Calculated properties

DD-PBE0 run on V_O in a-In-Si-O (In:Si = 5:1), mean across sites (remark: a learned potential made the glass; not checked against measurements) finished: lowest single-hop vacancy migration barrier, charge +2 = 0.72 eV
DD-r²SCAN run on ZrSiO4 (I41/amd), vacancy of Si, net spin 2 μB at charge 0 and 1 μB at charge -1 (remark: the same atoms are lower as another defect; such values missed their lab check) finished: vertical emission energy for radiative electron capture at charge state 0 = 3.08 eV, vertical optical ionization energy, electron to the conduction band, initial charge state -1 = 6.19 eV, vertical photoluminescence energy for hole capture at charge -1 = 1.49 eV, vertical photoionization energy for hole emission from charge state 0 = 4.60 eV
r2SCAN run on bixbyite In2O3 (Ia-3, #206), substitutional Se on the O site, total magnetization (μB): 1 for q = +5, 0 for q = +4 (remark: it has rearranged away from the named sites; one charge is never the lowest (negative U); an unsure charge correction; one charge would lose its carrier to a band; the host also self-traps holes; such energies were too low in their lab check) finished: vertical photoionization energy for hole emission from charge state +5 = 0.34 eV
PBEsol ΔSCF on r²SCAN geometries run on zinc-blende GaAs (F-43m), Ga on As's site next to Zn on Ga's site, charge -1, atom: Zn with 3 As at 2.39 Å and 1 Ga at 3.07 Å, part of the defect (remark: such values missed their lab check, which had only other elements; one k-point can split like atoms by about 0.3 eV) finished: Zn 2p core-level shift with respect to Zn_Ga in the -1 charge state = 0.47 eV
binary-encounter-Bethe (BEB) theory on G0W0 levels//ωB97X-D3(BJ) run on gaseous C3F8, name: octafluoropropane (remark: not checked against measurements) finished: kiz (Maxwellian, Te = 2 eV) = 1.8e-17 m³/s, kiz (Maxwellian, Te = 3 eV) = 3.6e-16 m³/s, kiz (Maxwellian, Te = 5 eV) = 5e-15 m³/s, kiz (Maxwellian, Te = 10 eV) = 4.6e-14 m³/s
HISS + transition-state theory with a kT/h prefactor run on N dangling bond bonded to two Si, close to the interface of Si2N2O on (001) Si, 4.7 Å into the amorphous Si2N2O from interface 2, total charge 0, reaction: N• + H2 → N-H + H (remark: one path at one site in one model; the released atom ends up bonded, not free; r2SCAN's zero-point terms may not suit the hybrids; not checked against measurements) finished: base-10 logarithm of the reverse rate constant (s⁻¹) including zero-point energy at 125 °C = 0.8, base-10 logarithm of the reverse rate constant (s⁻¹) including zero-point energy at 400 °C = 6.0
ωB97M-V//ωB97X-D3(BJ) run on the gas-phase dissociative ionization e⁻ + CoH(cod) → CoH + cod⁺ + 2 e⁻, cod: 1,5-cyclooctadiene (remark: not checked against measurements; a ground state's spin is unsure) finished: thermodynamic threshold energy at 0 K = 10.02 eV
r2SCAN run on low-density non-crystalline InGaZnO4 (mass density 5.24 g/cm³), H atom (neighbours Zn at 1.57 Å (which has 2 O), In at 2.08 Å (4 O); nearest O at 2.75 and 2.81 Å) at an O vacancy with one H 3.8 Å away (charge 0; as H on metal; the missing O was bonded to 1 In and 2 Zn; the metals nearest to the vacant site are Zn at 1.8 Å, In at 1.9 Å, Zn at 2.1 Å, Zn at 2.5 Å and Zn at 3.2 Å) (remark: not checked against measurements; a learned potential made the glass; this form is never the stable one in HSE06) finished: ¹H Fermi contact hyperfine coupling = 4.8 MHz, principal ¹H hyperfine coupling constant of least magnitude = 4.0 MHz, principal ¹H hyperfine coupling constant of intermediate magnitude = 4.4 MHz, ¹H A-tensor principal value (largest by absolute value) = 6.1 MHz
r²SCAN ΔSCF on r²SCAN+rVV10 geometries run on bare InAs(110), W atom (in F5W; bonded to 5 F, and to As of the surface) of the adsorbed product of the step WF6 → WF5* + F*, coverage 0.64 per nm² (remark: not checked against measurements; the product may have lower forms; less sure, as electrons probably drifted into a level that the hole pulls down; less sure for a transition metal in a compound) finished: W 4f7/2 BE shift from W with 6 bonded F neighbors in WF6 vapor = -5.86 eV, final-state component ΔE_final of the W 4f7/2 shift from W bonded to 6 F in WF6 gas = -4.20 eV
r²SCAN+rVV10 run on (101) surface of α-cristobalite SiO2 with 4.9 F/nm², ligand transfer F* + SiBr(CH3)3 → Br* + SiF(CH3)3, which hands Br to a top Si atom (originally bonded to 3 O and 1 F), surface unit cell of 1.63 nm² finished: bond length of the newly formed Br–Si bond in the product state = 2.17 angstrom
HSE06 (partly with r²SCAN force constants) + T-matrix run on cubic BAs (F-43m), interstitial Zn, charge +2 (remark: not checked against measurements) finished: f_res,min from the phonon scattering phase shifts, sharp or broad resonance = 4.1 THz
r²SCAN+rVV10 run on AlN(10-10) (clean surface), reaction C3H8(g) → CH(CH3)2* + H* (dissociative adsorption; CH(CH3)2 goes to the Al atom and H to the N atom) at two top atoms that face each other across a trough (bare Al and bare N), 1.23 nm² surface cell (remark: its k-points omit Γ, so the gap may be too wide) finished: ε_HOMO of the starting slab relative to the vacuum level = -5.84 eV, E_LUMO of the slab vs. vacuum (before the step) = -2.42 eV